First-principles data

optB88-vdW//rev-vdW-DF2 run on reaction Ru(tmm)(CO)3* + O* → Ru(tmm)(CO)2* + CO2* on Ru(0001), tmm: trimethylenemethane (remark: the same calculation in rev-vdW-DF2 missed its lab check; only an estimate, as no saddle converged) finished: activation barrier from reactants adsorbed at infinite separation = 1.52 eV
rev-vdW-DF2 run on surface reaction H2* + F* → HF* + H* on the Al-terminated Al3Ta(110) surface (remark: this method missed its lab check) finished: activation barrier from reactants adsorbed at infinite separation = 1.52 eV
RPBE//rev-vdW-DF2 run on reaction Ir(MeCp)(chd)* + O* → Ir(MeCp)* + cyclo[CH(O)CHCH2CH2CHCH]* on Ir(211), chd: 1,3-cyclohexadiene (remark: a much lower path may exist; only an estimate, as no saddle converged) finished: activation barrier from reactants adsorbed at infinite separation = 2.81 eV
rev-vdW-DF2 run on surface reaction CH2CCHCCH(ads) + O(ads) → CHCCHCCH(ads) + OH(ads) on Mo(321) (remark: this method missed its lab check) finished: activation barrier from reactants adsorbed at infinite separation = 1.03 eV
r2SCAN+rVV10//rev-vdW-DF2 run on the reaction NH2* + O* → NH* + OH* on Si-terminated NiSi2(111) (remark: the same calculation in rev-vdW-DF2 missed its lab check) finished: activation barrier from reactants adsorbed at infinite separation = 0.26 eV
r2SCAN+rVV10//rev-vdW-DF2 run on TaBr* + H* → Ta* + HBr* on an Si-terminated TaSi2(10-12) slab (remark: the same calculation in rev-vdW-DF2 missed its lab check; the saddle is mainly another motion than the bond's breaking) finished: activation barrier from reactants adsorbed at infinite separation = 3.05 eV
optB88-vdW//rev-vdW-DF2 run on reaction Rh(CH2CHCH2)* + O* → Rh* + CH2CHCH2O* on Rh(111) (remark: the same calculation in rev-vdW-DF2 missed its lab check; the saddle is only one stage's, and another may be higher; DFT didn't follow the whole path) finished: activation barrier from reactants adsorbed at infinite separation = 1.68 eV
RPBE//rev-vdW-DF2 run on surface reaction HCl* + O* → OH* + Cl* on the Si-terminated Mo5Si3(110) surface finished: activation barrier from reactants adsorbed at infinite separation = 0.26 eV